DFT results

Q: What does PET-MAD-S 1.6 (machine-learned potential) give for Ti3Ir3Si2Ge (P-6) (remark: doubtful: the cell and its end members may not have kept one structure)?
A: The TiIrGe–TiIrSi mixing energy (P-62m endmembers as reference) is -15.22 meV per atom.